Formula  System  Functional  Remark  Result
low-density a-InGaZnO4 containing one V_O, ρ = 5.24 g cm⁻³  site mean  DD-PBE0 + transition-state theory with r2SCAN prefactors  a learned potential made the glass; not checked against measurements  log10 of the lowest-barrier hop's rate per second (charge +2, the vacancy moves, at 100 °C) 3.1; log10 of the lowest-barrier hop's rate per second (charge +2, the vacancy moves, at 250 °C) 6.0; log10 of the lowest-barrier hop's rate per second (charge +2, the vacancy moves, at 400 °C) 7.6
hydrogen interstitial defect in amorphous In-Ga-Zn oxide of metal composition In:Ga:Zn = 4:2:3  site mean  r2SCAN + transition-state theory  a learned potential made the glass; not checked against measurements  log10 of the lowest-barrier hop's rate per second (charge +1, the proton moves to another O, at 100 °C) 5.4; log10 of the lowest-barrier hop's rate per second (charge +1, the proton moves to another O, at 250 °C) 7.6; log10 of the lowest-barrier hop's rate per second (charge +1, the proton moves to another O, at 400 °C) 8.8
one H atom captured in an O vacancy in a-InGaZnO_x (In:Ga:Zn = 2:1:1)  site mean  r2SCAN + transition-state theory  a learned potential made the glass; not checked against measurements  log10 of the lowest-barrier hop's rate per second (charge +1, from H on metal to a hydroxyl, at 100 °C) -1.5; log10 of the lowest-barrier hop's rate per second (charge +1, from H on metal to a hydroxyl, at 250 °C) 2.6; log10 of the lowest-barrier hop's rate per second (charge +1, from H on metal to a hydroxyl, at 400 °C) 5.0
hydrogen interstitial defect in amorphous In-Ga-Zn oxide of metal composition In:Ga:Zn = 1:3:2  site mean  HSE06 + transition-state theory with r2SCAN prefactors  a learned potential made the glass; not checked against measurements; in r2SCAN it would probably ionise first at some sites; a larger cell would probably lower r2SCAN's barrier at some sites  log10 of the lowest-barrier hop's rate per second (charge -1, from H on metal to a hydroxyl, at 100 °C) -0.8; log10 of the lowest-barrier hop's rate per second (charge -1, from H on metal to a hydroxyl, at 250 °C) 3.1; log10 of the lowest-barrier hop's rate per second (charge -1, from H on metal to a hydroxyl, at 400 °C) 5.3
amorphous In-Zn-O (In:Zn = 1:1) containing one interstitial H2 molecule  average over sites adjacent to voids  HISS + transition-state theory with r2SCAN prefactors  a learned potential made the glass; not checked against measurements  log10 of the lowest-barrier hop's rate per second (charge 0, from H2 to one H on metal and a hydroxyl, at 100 °C) 6.2; log10 of the lowest-barrier hop's rate per second (charge 0, from H2 to one H on metal and a hydroxyl, at 250 °C) 7.8; log10 of the lowest-barrier hop's rate per second (charge 0, from H2 to one H on metal and a hydroxyl, at 400 °C) 8.7
hydrogen interstitial defect in amorphous In-Ga-Zn oxide of metal composition In:Ga:Zn = 1:1:4  site mean  r2SCAN + transition-state theory  a learned potential made the glass; not checked against measurements; in r2SCAN it would probably ionise first at some sites  log10 of the lowest-barrier hop's rate per second (charge -1, H moves among the metals, at 100 °C) 3.8; log10 of the lowest-barrier hop's rate per second (charge -1, H moves among the metals, at 250 °C) 6.4; log10 of the lowest-barrier hop's rate per second (charge -1, H moves among the metals, at 400 °C) 7.9
O vacancy with one H inside, in amorphous GaZnO (cation ratio Ga:Zn = 1:1)  site mean  DD-PBE0 + transition-state theory with r2SCAN prefactors  a learned potential made the glass; not checked against measurements  log10 of the lowest-barrier hop's rate per second (charge +1, from H on metal to a hydroxyl, at 100 °C) -6.1; log10 of the lowest-barrier hop's rate per second (charge +1, from H on metal to a hydroxyl, at 250 °C) -0.6; log10 of the lowest-barrier hop's rate per second (charge +1, from H on metal to a hydroxyl, at 400 °C) 2.6
interstitial H in amorphous Ga-Zn-O with an Ga/Zn atomic ratio of 2/1  site mean  HSE06 + transition-state theory with r2SCAN prefactors  a learned potential made the glass; not checked against measurements; in r2SCAN it would probably ionise first at some sites  log10 of the lowest-barrier hop's rate per second (charge -1, H moves among the metals, at 100 °C) 1.7; log10 of the lowest-barrier hop's rate per second (charge -1, H moves among the metals, at 250 °C) 4.9; log10 of the lowest-barrier hop's rate per second (charge -1, H moves among the metals, at 400 °C) 6.7
(H2)_i in amorphous In–Ga–Zn–O (In:Ga:Zn = 2:3:1)  average over sites adjacent to voids  HISS + transition-state theory with r2SCAN prefactors  a learned potential made the glass; not checked against measurements  log10 of the lowest-barrier hop's rate per second (charge 0, from H2 to one H on metal and a hydroxyl, at 100 °C) 3.4; log10 of the lowest-barrier hop's rate per second (charge 0, from H2 to one H on metal and a hydroxyl, at 250 °C) 5.8; log10 of the lowest-barrier hop's rate per second (charge 0, from H2 to one H on metal and a hydroxyl, at 400 °C) 7.1
vacant O site in amorphous In–Zn oxide (In:Zn = 2:1)  site mean  HSE06 (relaxed in HSE06) + transition-state theory with r2SCAN prefactors  a learned potential made the glass; not checked against measurements  log10 of the lowest-barrier hop's rate per second (charge +2, the vacancy moves, at 100 °C) 4.6; log10 of the lowest-barrier hop's rate per second (charge +2, the vacancy moves, at 250 °C) 7.0; log10 of the lowest-barrier hop's rate per second (charge +2, the vacancy moves, at 400 °C) 8.3
interstitial H in amorphous In-Ga-O with an In/Ga atomic ratio of 1/5  site mean  DD-PBE0 + transition-state theory with r2SCAN prefactors  a learned potential made the glass; not checked against measurements  log10 of the lowest-barrier hop's rate per second (charge +1, the proton moves to another O, at 100 °C) 2.6; log10 of the lowest-barrier hop's rate per second (charge +1, the proton moves to another O, at 250 °C) 5.6; log10 of the lowest-barrier hop's rate per second (charge +1, the proton moves to another O, at 400 °C) 7.3
an O vacancy holding two H in amorphous In-Ga-Zn oxide (In:Ga:Zn = 1:4:1)  mean over sites  HSE06 (relaxed in HSE06) + transition-state theory with r2SCAN prefactors  a learned potential made the glass; not checked against measurements  log10 of the lowest-barrier hop's rate per second (charge 0, H moves among the metals, at 100 °C) 0.9; log10 of the lowest-barrier hop's rate per second (charge 0, H moves among the metals, at 250 °C) 4.4; log10 of the lowest-barrier hop's rate per second (charge 0, H moves among the metals, at 400 °C) 6.3